DFT results

r2SCAN+U shifted to the HSE06 gap predicts that NaMo(SO4)2 (P-3, no. 147) has a refractive index at 589 nm (E ⊥ c) of 1.73 and an index of refraction along c at a wavelength of 589 nm of 1.76.
r2SCAN+rVV10 shifted to the HSE06 gap gives C14H14N4O6 (P-1, no. 2) a real part of the refractive index at 589 nm with the electric field 27° off the a axis of 1.53, a RI at 589 nm (vibration direction 50° from b) of 1.90 and a 589 nm refractive index for polarization 41° off the c-axis of 1.96.
r2SCAN shifted to the HSE06 gap gives CuZrNS (R-3m, no. 166) a refractive index at 589 nm (E ⊥ c) of 3.05 and an index of refraction along c at a wavelength of 589 nm of 3.21.
r2SCAN shifted to the HSE06 gap predicts that TbTmAg2O4 (P-3m1, no. 164) has a refractive index at 589 nm (E ⊥ c) of 2.17 and an index of refraction along c at a wavelength of 589 nm of 2.08.